Task: estimate the ωB97M-V/SMD//B3LYP-D4 result for Si–O bond cleavage by aqueous OH⁻ in the low-k organosilicate cluster model Si(CH3)(OH)2-OSiH3 (6 added explicit waters, c(etchant) = 1 mol/L, along the associative path) (remark: this method missed its lab check).
Answer: maximum Gibbs energy rise from the reactants or any minimum to a later transition state at 25 °C 61.1 kJ/mol, log10 k (Eyring, per bond, k in s⁻¹, 25 °C, 1 M etchant) 2.1 and log k2 (Eyring, per bond, k2 in M⁻¹ s⁻¹, 25 °C, infinite dilution) 5.1

Q: What does LC-ωPBE-D3(BJ)/SMD//B3LYP-D4 give for the aqueous cleavage of the Ti-N bond of Ti(OOH)(OH)2-NHTi(OH)3 (a cluster model of titanium nitride in peroxide) by HCl (3 further explicit waters, etchant at 1 mol/L, its parts already together, a path on which the metal first binds the new group) (remark: this method missed its lab check; rough, as its top isn't a saddle; the metal has fewer neighbors than in many solids, so may react far more easily than its film; the metal may hold too few waters; ωB97M-V's barriers on metals are below measured ones; forms with a further bridge, which can be much lower, were left out)?
A: The maximum Gibbs energy rise from the reactants or any minimum to a later transition state at 25 °C is 61.2 kJ/mol and the log10(k_Eyring/s⁻¹) per bond at 25 °C with 1 mol/L pre-associated etchant is 2.1.